Calculated properties

With r2SCAN+rVV10, we obtain for SiMe3(NHSiMe3) adsorbed on Si(100)-(2×1), with one F on each dimer atom (adsorbed without dissociation, 0.85/nm²) an E_def(surface) of 0.02 eV, a deformation energy of the adsorbate of 0.01 eV, an interaction energy of the strained adsorbate and surface in the distortion/interaction analysis of -0.50 eV and a nonlocal dispersion contribution to the adsorption energy of -0.39 eV.
Calculations on a single Al adatom at a B-type step on Al(111) with 50% Ta in the edge row, at every other site with transition-state theory on r2SCAN+rVV10 (remark: this method missed its lab check on barriers; the added element's arrangement is assumed; the prefactor is assumed, and may be tenfold off; only a scale, as the barrier is under 3 kT) yield a push-out rate per path for descending the step at 250 °C of 1.9e+11 s⁻¹ and a push-out rate per path for descending the step at 400 °C of 3.4e+11 s⁻¹.
With r2SCAN ΔSCF on r2SCAN+rVV10 geometries, we obtain for a C atom (bonded to O and 2 C; one of 2 alike) of intact adsorbed acetylacetone (enol) on bare anatase TiO2(101) (coverage 0.86 per nm²) (remark: not checked against measurements) an initial-state part of the C 1s shift (relative to C bonded to O and 2 C in gaseous Hacac, C-O 1.25 Å, C-C 1.43 to 1.50 Å) of 1.63 eV.
With PBEsol with spin-orbit coupling, we obtain for 1L AgAlP₂S₆ (CuInP₂S₆ prototype) (dipole-up state, relaxation started from a polar geometry) (remark: not checked against measurements; it has no polar well) a calculated energy gap of 2.0 eV.
With hybrid DFT (HSE06), we obtain for Br on S's site in 2H-MoS2 (P63/mmc) (remark: this method missed its lab check) a lowest stable charge state q of 0.00 e.
With PBEsol on HSE06 geometries, we obtain for the B–vacancy complex (B_N–Vac_N) in h-BN (at the experimental lattice constants, 0 charge state, spin-1/2, near-Cs symmetry) a total boron spin population of 0.81 electrons and a total nitrogen spin population of 0.19 electrons.
With optB88-vdW//rev-vdW-DF2, we obtain for MoF₆* → MoF₅* + F* on Si-terminated tetragonal MoSi₂(112) with 14.5 F/nm² preadsorbed (1.24 nm² of surface per periodic cell) (remark: the same calculation in rev-vdW-DF2 missed its lab check on clean surfaces' barriers; the layer has a lower arrangement that the search missed; the surface itself rearranges; counts from the reactant's rearranged layer; the top may be too high, as its layer is in a higher form than the reactant's; may include a further rebuilding of the surface; any barrier to entering the layer is left out; no saddle was found on the path) a highest energy on the proposed pathway, relative to the vapour-phase reactant of -0.70 eV.
Calculations on the first transition state in the aqueous cleavage of the Si-O bond of SiF-O at a corner of the cube Si8O12, whose other corners bear H (a cluster model of SiO2) by F⁻ (3 further explicit waters, etchant at 1 mol/L, associative path; at this point: Si-F forms) with B3LYP-D4/C-PCM yield an interatomic distance r(Si-O) for the bond to the departing group of 1.619 Å, a magnitude of the imaginary wavenumber of 166 cm^-1, a Si···F distance for the bond being formed of 2.302 Å and an angle between the incoming and leaving groups at the reaction center of 80 degrees.